{"compound": "wurtzite AlSb", "space_group": "P63mc", "system": "(10-10) surface, 11.4 Å film", "method": "DFT-PBE", "ionization potential [eV]": 4.84, "experimental value": "AlSb (F-43m): ionisation energy = 5.2 eV"}
{"compound": "Bi2Sb2Se3Te3", "space_group": "Cm", "system": "(010) facet, 8.4-Å-thick slab", "method": "DFT-PBE", "ionization potential [eV]": 5.19}
{"compound": "InCuO2", "space_group": "P3m1", "system": "(11-20) facet, 5.1-Å-thick slab", "method": "revPBE", "ionization potential [eV]": 4.51}
{"compound": "GaScY2N4", "space_group": "R3m", "system": "(11-20) facet, 8.2-Å-thick slab", "method": "DFT-r2SCAN", "ionization potential [eV]": 3.19}
{"compound": "ordered Sc0.8Al0.2N", "space_group": "Immm", "system": "(010) facet, 6.7-Å-thick slab", "method": "HSE03", "ionization potential [eV]": 4.10}
{"compound": "Ga5InTe6", "space_group": "Cm", "system": "two-dimensional crystal, thickness of 2 layers", "method": "r2SCAN+rVV10", "ionization potential [eV]": 5.15}
{"compound": "NbYO4", "space_group": "P2/c", "system": "(001) facet, 5.3-Å-thick slab", "method": "DFT-PBE", "ionization potential [eV]": 7.28}
{"compound": "wurtzite GaSb", "space_group": "P63mc", "system": "(11-20) facet, 10.8-Å-thick slab", "method": "DFT-PBEsol", "ionization potential [eV]": 4.73, "experimental value": "GaSb (F-43m): ionisation energy = 4.76 eV"}